Simulation summary

pyridine adsorbed on α-cristobalite SiO2(101) with 4.9 NH2 per nm², non-dissociative adsorption, θ = 0.61 nm⁻² by r2SCAN+rVV10 (remark: not checked against measurements; the surface is metastable, as it has a lower form) => adsorption energy (negative if bound) -0.54 eV
PH3 adsorbed on OH-terminated Si(111), with one OH on each top Si atom, non-dissociative adsorption, θ = 0.87 nm⁻² by RPBE-D3//r2SCAN+rVV10 (remark: not checked against measurements; an idealized termination) => adsorption energy (negative if bound) -0.26 eV
RuO4 adsorbed on hydroxylated bixbyite In2O3(111), with 3.4 bridging OH per nm², coverage 0.56 per nm², intact by RPBE-D3//r2SCAN+rVV10 (remark: not checked against measurements) => adsorption energy (negative if bound) -0.63 eV
atomic N on mono-H-terminated Ge(110), adsorbate surface density 0.74 × 10¹⁸ m⁻² by RPBE-D3//r2SCAN+rVV10 (remark: not checked against measurements; at best metastable, as a reacted form is lower in r2SCAN+rVV10; a bond of the surface opens) => adsorption energy (negative if bound) -2.87 eV, adsorption energy (against half a free N2 molecule) 2.19 eV